Computed values

Q: What does HISS give for substitutional F at the O site in amorphous InGaZnO4 (In–O bond distances of 2.05, 2.06 and 2.12 Å at this oxygen site before the defect is introduced) (remark: a learned potential made the glass; not checked against measurements; one site in one model)?
A: The ΔE for filling V_O with ½F2 (q = 0 → +1, EF = E_CBM, negative if favorable) is -4.17 eV and the ΔE for filling V_O with ½F2 (q = +2 → +1, EF = E_CBM, negative if favorable) is -4.42 eV.

Task: estimate the B2GP-PLYP-D3(BJ)//ωB97X-D3(BJ) result for the gas-phase dissociation MoCp2(NH2) → MoCp(NH2) + Cp (remark: not checked against measurements).
Answer: bond dissociation energy at 0 K 3.74 eV

Task: estimate the r2SCAN+rVV10//rev-vdW-DF2 result for the reaction Hf(NH2)Cl3* → HfCl3* + NH2* on Hf/N-terminated HfN(100) (remark: the same calculation in rev-vdW-DF2 missed its lab check; the program warned about an electronic state).
Answer: barrier height from the adsorbed reactant to the transition state 1.62 eV

Task: estimate the HSE06 result for the point defect Pd_Zr in monoclinic ZrO2.
Answer: closest palladium–oxygen distance, charge state 0 1.94 Å, displacement of Pd from the lattice site in charge state 0 0.30 Å, closest palladium–oxygen distance, charge state -1 1.96 Å, displacement of Pd from the lattice site in charge state -1 0.30 Å, closest palladium–oxygen distance, charge state -2 1.96 Å and displacement of Pd from the lattice site in charge state -2 0.80 Å

Task: estimate the HSE06 on r2SCAN+rVV10 geometries result for GaN (wurtzite), Zn content 33.3% and Ta content 16.7% of cation sites (stress-free, one Ga24Zn16Ta8N48 SQS, homogeneous ferroelectric reversal along the path through the layered-hexagonal nonpolar reference) (remark: not checked against measurements).
Answer: ferroelectric switching barrier 212.5 meV per formula unit

Q: What does PBEsol ΔSCF on r2SCAN+rVV10 geometries give for a Br atom (bonded to Hf of the surface; accepting an H bond from O) of reacted HBr (split into Br (on Hf) and H (on O)) on bare monoclinic HfO2(001) (coverage 0.95 per nm²) (remark: its lab check passed, but had no case like this; the surface is metastable, as it has a lower form; other products may be lower)?
A: The bromine 3d5/2 ionisation energy referred to the adsorbate-free surface's vacuum level after calibration against a single measured line is 74.75 eV.

Task: estimate the ωB97X-D3(BJ) result for the prereaction complex for gas-phase formation of Co(C2H5)I(CO)3 from Co(CO)3 and CH3CH2I by oxidative addition (OA) (2S+1 = 2).
Answer: entropy minus the summed entropies of the isolated reactants, all at 1 bar and 298 K -150.8 J/(mol K), overall charge on the first reactant's atoms by Hirshfeld (stockholder) partitioning -0.23 e and spin density summed over the first reactant's atoms 0.97

Task: estimate the rev-vdW-DF2 result for outward O diffusion at CoSi2(111) (Si-terminated) (O areal density 2.0 nm⁻², from the energetically preferred site 2.58–5.16 Å below the surface to that in the top 2.58 Å) (remark: not checked against measurements; the thin clean slab is slightly more stable with its upper planes slid).
Answer: overall activation barrier Ea (not ZPE-corrected) 0.87 eV, ΔE_ZPE (transition state minus initial state) -0.03 eV and pre-exponential factor at 300 °C 6.9e+12 s⁻¹

Q: What does PBEsol give for a lone Ru adatom on an Cr-doped Ru(0001) surface (1/4 of top-layer sites substituted) (remark: not checked against measurements; functionals disagree on its spin; the added element's arrangement is assumed)?
A: The lowest hopping diffusion barrier is 0.938 eV.

Task: estimate the rev-vdW-DF2 result for the CH2CHCH2* + O* → CH2CHCH* + OH* step on the (211) surface of Rh (remark: not checked against measurements).
Answer: ΔE of reaction with adsorbates at infinite separation 0.15 eV

Task: estimate the HSE06 on r2SCAN geometries result for an O atom (bonded to 3 Ga; 3.88 Å from the defect) at interstitial H (charge -1; as H on metal; nearest metals Ga at 1.6 Å, Ga at 2.0 Å, Ga at 2.4 Å, In at 3.1 Å and Ga at 3.2 Å) in amorphous InGaO_x (In/Ga = 1/5) (remark: such values missed their lab check; a learned potential made the glass; usually not the lowest form at this charge).
Answer: ¹⁷O C_Q 3.76 MHz

Task: estimate the scalar-relativistic CCSD(T) result for an isolated neutral N–Mo atom pair (vs. Ecm, classical scattering on the repulsive part of V(r), lowest state found) (remark: not checked against measurements).
Answer: transport cross-section σtr at E = 100 eV 2.44 Å², transport cross-section σtr at E = 300 eV 1.52 Å² and transport cross-section σtr at E = 1000 eV 0.742 Å²